{"compound": "LiPtZr3Hf3", "space_group": "R3", "method": "DFT (r2SCAN)", "density [g/cc]": 10.28, "⟨dNN⟩ [Å]": 2.753, "lattice constant a [Å]": 7.686, "c [Å]": 9.578, "⟨d⟩ from the Li site to its 12 NNs [Å]": 3.072}
{"compound": "HgCuCd2Te4", "space_group": "Pmm2", "method": "DFT (r2SCAN)", "density [g/cc]": 6.426, "⟨dNN⟩ [Å]": 2.697, "lattice constant a [Å]": 4.484, "unit cell dimension b [Å]": 9.034, "c [Å]": 6.375, "⟨d⟩ from the Cu site to its 4 NNs [Å]": 2.580}